When the gas-phase ion-pair formation e⁻ + BCl(OH)2 → B(OH)2⁺ + Cl⁻ + e⁻ is calculated with B2GP-PLYP-D3(BJ)//ωB97X-D3(BJ) (remark: not checked against measurements), the 0 K thermochemical threshold energy is 8.37 eV.
When HF adsorbed on Si(100)-(2×1) with one NH$_2$ and one H per dimer, all NH$_2$ on the same side of the row (coverage 0.85 per nm², intact) is calculated with ωB97M-V//r2SCAN+rVV10 (remark: not checked against measurements), the energy of adsorption, negative when adsorption is favorable is -0.69 eV.
When the cyclic adsorbate cyclo[C(CH$_2$CH$_3$)CH$_2$CH$_2$CH$_2$CH$_2$CH] on a Mo(111) slab is calculated with optB88-vdW//rev-vdW-DF2 (remark: the same calculation in rev-vdW-DF2 missed its lab check on binding energies), the harmonic ΔG$_{ads}$ at 200 °C, 10 Pa is -0.07 eV, the harmonic ΔG$_{ads}$ at 300 °C, 10 Pa is 0.23 eV and the harmonic ΔG$_{ads}$ at 400 °C, 10 Pa is 0.52 eV.
When a Zn atom (bonded to 4 O at 1.91 to 1.99 Å) in amorphous InGaZnO4 of low density (4.75 g/cm³) (defect-free, quenched sample 3) is calculated with HSE06 on r2SCAN geometries (remark: such values missed their lab check; a learned potential made the glass; the sign means little, as η is near 1), the QCC C_Q for Zn-67 is 22.4 MHz.